Calculated properties

Within PBEsol, Ge2SnSiO8 in Immm, No. 71 is found to have a density of 5.952 g/cm³, a mean distance to the nearest neighbour of 1.855 Å, a lattice constant a of 5.853 Å, a lattice constant b of 6.265 Å, a lattice constant c of 6.392 Å and a mean distance from Si to its 6 nearest neighbours of 1.838 Å.

A neutral antimony-site vacancy (V_{Sb}) (site 2 of 2) in Ga3AlAs2Sb2 in P3m1, No. 156 (32-atom cell, from the pure elements) was studied in PBEsol (remark: doubtful: it includes the strain energy of another functional's geometry), where its defect formation energy equals 1.82 eV.

The (11-20) surface of MgZnO2 in P3m1, No. 156 (4.9 Å film) was studied in r2SCAN, where its surface energy equals 1.38 J/m2.

The (001) surface of SrNiO2 in Cmcm, No. 63 (7.4 Å film) was studied in PBEsol, where its ionization energy equals 3.39 eV.

Within r2SCAN, Bi2Sb2SeTe5 in Cm (remark: doubtful: the gap is so narrow that the bands may be inverted) is found to have a mean electron mass of 0.16 m_e.

Iron substituting for gallium (Fe_{Ga}) (site 3 of 3) in InGa3N4 in P3m1, No. 156 (1 in 12) was studied in PBE (remark: doubtful: it includes the strain energy of another functional's geometry), where its substitution energy equals 1.84 eV.

Within PBE, the (10-10) surface of YIn2N3 in P-3m1, No. 164 (5.9 Å film) is found to have a calculated band gap of 0.00 eV.

RuRhAgAl in F-43m was studied in PET-OMat-S (machine-learned potential), where its longitudinal speed of sound in a polycrystal equals 5.035 km/s, its transverse speed of sound in a polycrystal equals 2.284 km/s and its elastic Debye temperature equals 312.4 K.

PbSi2C3 in Imm2, No. 44 was studied in PBE, where its lattice constant a equals 3.273 Å, its lattice constant b equals 9.904 Å and its lattice constant c equals 4.704 Å.

Within r2SCAN, hafnium substituting for zirconium (Hf_{Zr}) in anatase-type ZrO2 (1 in 18) is found to have a lattice constant a of 4.012 Å, a lattice constant c of 10.69 Å, a mean distance from the doped site to its 6 nearest neighbours of 2.086 Å and a change in volume per atom of -0.135 %.

A 2D slab of Ge2SeS was studied in SCAN, where its ionization energy equals 4.48 eV.

Within LDA, the (100) surface of SnPbGe2 in Pmn21, No. 31 (6.6 Å film) is found to have a work function of 4.97 eV.

Sr2FeO3F in P4/nmm, No. 129 was studied in PBE, where its lattice constant a equals 3.873 Å and its lattice constant c equals 13.36 Å. In experiments on it, a = 3.866, c = 13.177 Å.

Within PBE, aluminum substituting for germanium (Al_{Ge}) (site 2 of 4) in Ti9WGe6 in Amm2, No. 38 (1 in 12) is found to have a density of states within about 0.4 eV of the Fermi level of 0.811 states/eV per atom.

The (100) surface of Ta2Ga3 in P4/m, No. 83 (9.5 Å film) was studied in PBEsol, where its density of states within about 0.2 eV of the Fermi level equals 0.534 states/eV per atom.

Within r2SCAN, a neutral tantalum-site vacancy (V_{Ta}) (site 1 of 2) in LuScTa2O8 in C2, No. 5 (24-atom cell) is found to have a net spin moment of the cell of 5 μB and a largest spin moment on one atom of 1.111 μB.

A 2D slab of InTe in P-6m2, No. 187 (1 layer) was studied in PBE+D3(BJ), where its mean distance to the nearest neighbour equals 2.815 Å, its height between the outermost atoms equals 5.596 Å and its lattice constant a equals 4.293 Å.

Within RPBE+D3, Bi2TeSSe in Pm, No. 6 is found to have a mean electron mass of 0.17 m_e.

Within SevenNet-0 (machine-learned potential), the (11-20) surface of In2Ga2AlAs5 in R3m, No. 160 (8.3 Å film) is found to have a surface energy of 0.44 J/m2.

A neutral Ga interstitial in GaAlN2 in P3m1 (36-atom cell) was studied in PBE (remark: doubtful), where its net spin moment of the cell equals 0.482 μB and its largest spin moment on one atom equals 0.089 μB.

Within HSE06@PBE, the (11-20) surface of GaAlPAs in P3m1, No. 156 (7.9 Å film) is found to have a calculated smallest direct gap of 2.388 eV.

Within PBE, MoW2C3 in R32, No. 155 is found to have a resistivity times mean free path, ρλ (along c) of 36.55 10⁻¹⁶ Ω m² and an energy of mixing from WC and MoC in the P-6m2 structure of -0.601 meV/atom.

Within MACE-MPA-0 (machine-learned potential), Ce3ZrO8 in Pm-3m, No. 221 is found to have a bulk modulus of 188 GPa.

Within PBEsol, indium substituting for zinc (In_{Zn}) in Mg3ZnS4 in P-6m2, No. 187 (1 in 4) (remark: doubtful: the moment doesn't fit the electron count, so bands are partly filled on this k-mesh) is found to have a net spin moment of the cell of 0.553 μB and a largest spin moment on one atom of 0.155 μB.

Within PBE, the (100) surface of VMnP in P4/nmm (6.9 Å film) (remark: doubtful) is found to have a surface energy of 2.10 J/m2.

Fe3Co3NiPd2 in P31m, No. 157 was studied in EAM (force field), where its volume equals 12.2 Å³/atom.

HfTiGeSi3 in C2 was studied in PBEsol, where its energy of formation equals -0.58 eV/atom.

A (11-20) film of Al4P2S3 (about 8 Å thick (on the ordered crystal's own axes)) was studied in RPBE (remark: doubtful), where its density of states within about 0.2 eV of the Fermi level equals 0.499 states/eV per atom.

Within PBEsol+D3(BJ), tin substituting for indium (Sn_{In}) (site 2 of 2) in ε-InSe in P-6m2, No. 187 (under +1.5% of biaxial strain in the (0001) plane, 1 in 16) (remark: doubtful: the moment doesn't fit the electron count, so bands are partly filled on this k-mesh) is found to have a net spin moment of the cell of 0.556 μB and a largest spin moment on one atom of 0.086 μB.

The (010) surface of WGeSi in Fmm2, No. 42 (20.9 Å film) was studied in LDA (remark: doubtful: it includes the strain energy of another functional's geometry), where its surface energy equals 2.28 J/m2.

Within PBE+D3(BJ), a sheet of TaSnSe4 in P2/m (1 layer) is found to have a density of states at the Fermi level of 0.489 states/eV per atom.

Nitrogen substituting for carbon (N_{C}) (next to 3 Si and 1 W) in WSiC2 in P3m1, No. 156 (1 in 18) was studied in r2SCAN (remark: doubtful: it includes the strain energy of another functional's geometry), where its substitution energy equals -1.35 eV.